compound, space group, case, method, remark, result
ordered Ge0.75Si0.25, "Pmm2, #25", "(010)-oriented surface, 6.5 Å film, hydrogen-capped", DFT (LDA), -, valence band maximum below the vacuum level 4.1 eV
PtAu4Ag, "Cmc21, #36", -, optPBE-vdW, doubtful: it includes the strain energy of another functional's geometry, formation energy per atom 0.0 eV per atom
CaY3Ag4, "P4/mmm, #123", "Ag(Y)^0 (site 2 of 3), 32-atom cell", DFT-PBEsol, -, average DOS within approximately ±0.4 eV of the Fermi level 0.703 states/eV per atom
RbMg4Sb3, R-3m, "neutral Sb vacancy (8-fold site), 32-atom cell", DFT-r2SCAN, -, maximum local spin moment 0.058 Bohr magnetons
BaPb4Se5, "Immm, #71", -, DFT-r2SCAN, -, calculated band gap 1.3 eV
Y2Fe2CSi2, "C2/m, #12", -, DFT-r2SCAN, -, bulk modulus B_0 132 GPa
Rh3Al, P4/mbm, -, r2SCAN+SOC, -, average DOS within approximately ±0.4 eV of the Fermi level 0.809 states/eV per atom
Fe16IrAu, C2/m, -, DFT-PBEsol, -, cell volume per atom 12 Å³/atom
BaGa2SiSe6, "P1, #1", "V(Ga)^0 (site 2 of 2), 30-atom cell", DFT (LDA), -, net spin magnetization integrated over the cell 0.986 Bohr magnetons; maximum local spin moment 0.273 Bohr magnetons
Ru6CoAg, "P4/mmm, #123", "Au(Ag), 1 in 4", DFT-PBEsol, -, ΔE_sub -0.8 eV
Ni3CuAl3, "R3m, #160", -, PET-OMat-S (machine-learned potential), -, G_Hill 53.54 GPa; polycrystalline Young's modulus (Hill) 141.1 GPa; stiffness matrix element C11 185.0 GPa; stiffness matrix element C12 100.4 GPa; stiffness matrix element C13 83.77 GPa; stiffness matrix element C33 264.0 GPa
FrKAg2Te2, P-3m1, "Bi substituting for Te, 1 in 8", DFT-HSE06, doubtful: it includes the strain energy of another functional's geometry, ΔE_sub 2.2 eV
Ni12Zn3Ge, Im-3m, -, DFT-PBEsol, -, average DOS within approximately ±0.4 eV of the Fermi level 1.143 states/eV per atom; spin polarisation in the vicinity of the Fermi level -32.42 %; maximum local spin moment 0.355 Bohr magnetons; alloy formation enthalpy from the Pm-3m parent compounds Ni3Ge and Ni3Zn 2.651 meV/atom
B2 RuAl, Pm-3m, "Cr substituting for Al, 1 in 16", DFT-HSE06, -, average DOS within approximately ±0.4 eV of the Fermi level 0.528 states/eV per atom
HfCuGe2, "P4/nmm, #129", "Y(Hf), 1 in 8", AM05, -, average DOS within approximately ±0.4 eV of the Fermi level 0.387 states/eV per atom
Sr5Ga2, "C2/c, #15", "(001)-oriented surface, 4.0 Å film", r2SCAN+SOC, -, average DOS within approximately ±0.2 eV of the Fermi level 1.468 states/eV per atom
C15 TiCo2, "Fd-3m, #227", "Nb(Ti), 1 in 8", DFT-r2SCAN, -, lattice parameter along the a axis 6.590 Å; mean dopant–neighbour distance over the 16 closest atoms 2.772 Å; relative change in mean atomic volume 0.531 %
La4RhPd, "P4/mcc, #124", "(101)-oriented surface, 4.7 Å film", HSEsol, -, calculated band gap 0.0 eV
Y2VO5, "C2/c, #15", "Ta(Y) (6-fold site), 1 in 8", DFT-r2SCAN, -, net spin magnetization integrated over the cell 6 Bohr magnetons; maximum local spin moment 1.481 Bohr magnetons
FeSb2, "Pnnm, #58", "(010)-oriented surface, 9.7 Å film", DFT-PBEsol, -, total magnetic moment per atom 0.4 μB/atom
Y4Se3STe2, C2, -, DFT-r2SCAN, -, average electron effective mass 0.41 m0
K2IrCl2Br4, "C2/m, #12", "(001)-oriented surface, 5.8 Å film", DFT-HSE06, -, total magnetic moment per atom 0.1 μB/atom
Y2Ir3Ga, "R-3m, #166", -, DFT-r2SCAN, -, average DOS within approximately ±0.4 eV of the Fermi level 0.592 states/eV per atom
AcZnPO, P4/nmm, "(100) surface, 10.2 Å film", HISS, doubtful: it includes the strain energy of another functional's geometry, surface energy σ 1.0 J/m²
Cr3Si-type Mo3Al, -, "Bi substituting for Al, 1 in 8", DFT-PBEsol, -, ΔE_sub 2.6 eV
AuAg8, -, "(110) slab, about 12 Å thick ({100} on the underlying cubic axes), with Cu for the outermost Ag", vdW-DF2, -, work function Φ 4.7 eV
SrIr2SnSb, "P4/nmm, #129", "(100)-oriented surface, 4.4 Å film", r2SCAN+SOC, -, work function Φ 3.7 eV
Y2Ge3, "Immm, #71", "(001)-oriented surface, 8.3 Å film", DFT (LDA), -, average DOS within approximately ±0.2 eV of the Fermi level 0.647 states/eV per atom
hexagonal Mg3BN3, -, "Ta(Mg) (3-fold site), 1 in 24", DFT-r2SCAN, -, lattice parameter along the a axis 3.571 Å; length of lattice vector c 15.70 Å; mean dopant–neighbour distance over the 3 closest atoms 2.074 Å; relative change in mean atomic volume 0.145 %
anticotunnite Mg2Si, -, "(010)-oriented surface, 4.2 Å film", vdW-DF2, doubtful: it includes the strain energy of another functional's geometry, surface energy σ 0.6 J/m²
LuTlS2, R-3m, "(11-20) surface, 3.9 Å film", DFT-PBEsol, -, calculated band gap 2.4 eV
HfNi7As2, "I4/mmm, #139", -, DFT (LDA), -, average DOS within approximately ±0.2 eV of the Fermi level 0.525 states/eV per atom